Simulation summary

[r2SCAN] a-In–Ga–Zn–O with cation ratio In:Ga:Zn = 1:3:2, Ga atom (bonded to 4 O; 3.27 Å from the defect) at interstitial H (charge -1; as H on metal; nearest metals Ga at 1.5 Å, Zn at 2.6 Å, Ga at 3.0 Å, Ga at 3.0 Å and Ga at 3.1 Å) (remark: not checked against measurements; a learned potential made the glass; usually not the lowest form at this charge; without the cell's charged background, about 0.2 eV higher per unit of positive charge; with the core hole its sign may differ): initial-state Ga 1s core-level binding energy shift relative to the Ga average in the defect-free film = -0.30 eV, initial-state contribution to the Ga 1s binding energy shift, referenced to the same atom with no defect present = -0.23 eV
[r2SCAN] amorphous In-Ga-Zn oxide (In:Ga:Zn = 1:4:1), Ga atom (bonded to 4 O; 3.04 Å from the defect) at interstitial H (charge +1; as a hydroxyl; nearest metals In at 2.5 Å, In at 2.7 Å, Ga at 3.0 Å, In at 3.2 Å and In at 3.3 Å) (remark: not checked against measurements; a learned potential made the glass; without the cell's charged background, about 0.2 eV higher per unit of positive charge; with the core hole its sign may differ): initial-state Ga 1s core-level binding energy shift relative to the Ga average in the defect-free film = -0.20 eV, initial-state contribution to the Ga 1s binding energy shift, referenced to the same atom with no defect present = 0.09 eV
[r2SCAN] low-density non-crystalline InGaZnO₄ (mass density 4.75 g/cm³), Ga atom (bonded to 4 O; 3.16 Å from the defect) at an O vacancy holding one H (charge -1; as H on metal; the missing O was bonded to 2 In, 1 Ga and 1 Zn; nearest metals Zn at 2.1 Å, Ga at 2.2 Å, In at 2.6 Å, Ga at 3.2 Å and In at 3.2 Å) (remark: not checked against measurements; a learned potential made the glass; it may ionize in a larger cell; metals trap two of the electrons, and in HSE06 such forms are almost never as stable as charge +1; includes a lasting rearrangement of the glass; without the cell's charged background, about 0.2 eV higher per unit of positive charge; with the core hole its sign may differ): initial-state Ga 1s core-level binding energy shift relative to the Ga average in the defect-free film = -0.12 eV, initial-state contribution to the Ga 1s binding energy shift, referenced to the same atom with no defect present = 0.12 eV
[r2SCAN] a-In–Ga–Zn–O with cation ratio In:Ga:Zn = 1:3:6, Ga atom (bonded to 4 O; 3.99 Å from the defect) at an O vacancy (charge +2; the missing O was bonded to 1 Ga and 3 Zn; nearest metals Ga at 2.1 Å, Zn at 2.4 Å, Zn at 2.4 Å, Zn at 2.6 Å and Zn at 2.9 Å) (remark: not checked against measurements; a learned potential made the glass; includes a lasting rearrangement of the glass; without the cell's charged background, about 0.2 eV higher per unit of positive charge; with the core hole its sign may differ): initial-state Ga 1s core-level binding energy shift relative to the Ga average in the defect-free film = -0.26 eV, initial-state contribution to the Ga 1s binding energy shift, referenced to the same atom with no defect present = 0.04 eV
[r2SCAN] amorphous In-Ga-Zn oxide (In:Ga:Zn = 2:3:1), Ga atom (bonded to 4 O; 3.84 Å from the defect) at an O vacancy holding one H (charge -1; as H on metal; the missing O was bonded to 2 In, 1 Ga and 1 Zn; nearest metals In at 1.5 Å, In at 1.8 Å, In at 2.6 Å, In at 2.8 Å and Ga at 3.4 Å) (remark: not checked against measurements; a learned potential made the glass; metals trap two of the electrons, and in HSE06 such forms are almost never as stable as charge +1; without the cell's charged background, about 0.2 eV higher per unit of positive charge; with the core hole its sign may differ): initial-state Ga 1s core-level binding energy shift relative to the Ga average in the defect-free film = 0.15 eV, initial-state contribution to the Ga 1s binding energy shift, referenced to the same atom with no defect present = 0.17 eV
[r2SCAN] amorphous oxide of Ga and Zn in the atomic ratio 2:1, Ga atom (bonded to 4 O; to 5 O without the defect; 1.90 Å from the defect) at an O vacancy (charge +2; the missing O was bonded to 1 Ga and 2 Zn; nearest metals Ga at 1.9 Å, Zn at 2.9 Å, Ga at 2.9 Å, Zn at 3.0 Å and Zn at 3.1 Å) (remark: not checked against measurements; a learned potential made the glass; without the cell's charged background, about 0.2 eV higher per unit of positive charge; with the core hole its sign may differ): initial-state Ga 1s core-level binding energy shift relative to the Ga average in the defect-free film = -0.18 eV, initial-state contribution to the Ga 1s binding energy shift, referenced to the same atom with no defect present = 0.48 eV
[r2SCAN] amorphous In-Ga-Zn oxide (In:Ga:Zn = 2:1:1), Ga atom (bonded to 4 O; 3.65 Å from the defect) at an O vacancy (charge 0; the missing O was bonded to 1 In, 1 Ga and 2 Zn; nearest metals In at 1.5 Å, Ga at 1.8 Å, Zn at 1.8 Å, Zn at 2.8 Å and Ga at 3.7 Å) (remark: not checked against measurements; a learned potential made the glass; with the core hole its sign may differ): initial-state Ga 1s core-level binding energy shift relative to the Ga average in the defect-free film = -0.29 eV, initial-state contribution to the Ga 1s binding energy shift, referenced to the same atom with no defect present = -0.06 eV
[r2SCAN] amorphous oxide of In and Ga in the atomic ratio 1:5, Ga atom (bonded to 4 O; to 5 O without the defect; 2.14 Å from the defect) at an O vacancy (charge +2; the missing O was bonded to 3 Ga; nearest metals Ga at 2.1 Å, Ga at 2.6 Å, Ga at 2.7 Å, Ga at 3.1 Å and Ga at 3.4 Å) (remark: not checked against measurements; a learned potential made the glass; includes a lasting rearrangement of the glass; without the cell's charged background, about 0.2 eV higher per unit of positive charge; with the core hole its sign may differ): initial-state Ga 1s core-level binding energy shift relative to the Ga average in the defect-free film = 0.04 eV, initial-state contribution to the Ga 1s binding energy shift, referenced to the same atom with no defect present = 0.11 eV
[r2SCAN] a-In–Ga–Zn–O with cation ratio In:Ga:Zn = 3:1:1, Ga atom (bonded to 4 O; 3.11 Å from the defect) at an O vacancy (charge +2; the missing O was bonded to 2 In and 2 Zn; nearest metals Zn at 2.2 Å, Zn at 2.7 Å, In at 2.9 Å, Ga at 3.1 Å and Ga at 3.1 Å) (remark: not checked against measurements; a learned potential made the glass; without the cell's charged background, about 0.2 eV higher per unit of positive charge; with the core hole its sign may differ): initial-state Ga 1s core-level binding energy shift relative to the Ga average in the defect-free film = 0.05 eV, initial-state contribution to the Ga 1s binding energy shift, referenced to the same atom with no defect present = 0.04 eV
[r2SCAN] a-In–Ga–Zn–O with cation ratio In:Ga:Zn = 4:2:3, Ga atom (bonded to 4 O; 2.84 Å from the defect) at interstitial H (charge -1; as H on metal; nearest metals In at 1.9 Å, In at 1.9 Å, Ga at 2.8 Å, Ga at 2.9 Å and In at 3.2 Å) (remark: not checked against measurements; a learned potential made the glass; usually not the lowest form at this charge; without the cell's charged background, about 0.2 eV higher per unit of positive charge; with the core hole its sign may differ): initial-state Ga 1s core-level binding energy shift relative to the Ga average in the defect-free film = 0.01 eV, initial-state contribution to the Ga 1s binding energy shift, referenced to the same atom with no defect present = -0.02 eV
[r2SCAN] a-In–Ga–Zn–O with cation ratio In:Ga:Zn = 2:1:2, Ga atom (bonded to 4 O; 3.69 Å from the defect) at an O vacancy holding one H (charge -1; as H on metal; the missing O was bonded to 1 In, 1 Ga and 2 Zn; nearest metals Ga at 1.5 Å, In at 1.9 Å, Zn at 2.2 Å, In at 3.0 Å and In at 3.6 Å) (remark: not checked against measurements; a learned potential made the glass; metals trap two of the electrons, and in HSE06 such forms are almost never as stable as charge +1; without the cell's charged background, about 0.2 eV higher per unit of positive charge; with the core hole its sign may differ): initial-state Ga 1s core-level binding energy shift relative to the Ga average in the defect-free film = -0.24 eV, initial-state contribution to the Ga 1s binding energy shift, referenced to the same atom with no defect present = -0.07 eV
[r2SCAN] a-Ga₂O₃, Ga atom (bonded to 5 O; 3.87 Å from the defect) at an O vacancy holding one H (charge -1; as H on metal; the missing O was bonded to 3 Ga; nearest metals Ga at 1.8 Å, Ga at 1.9 Å, Ga at 2.4 Å, Ga at 3.3 Å and Ga at 3.6 Å) (remark: not checked against measurements; a learned potential made the glass; metals trap two of the electrons, and in HSE06 such forms are almost never as stable as charge +1; without the cell's charged background, about 0.2 eV higher per unit of positive charge; with the core hole its sign may differ): initial-state Ga 1s core-level binding energy shift relative to the Ga average in the defect-free film = 0.02 eV, initial-state contribution to the Ga 1s binding energy shift, referenced to the same atom with no defect present = 0.28 eV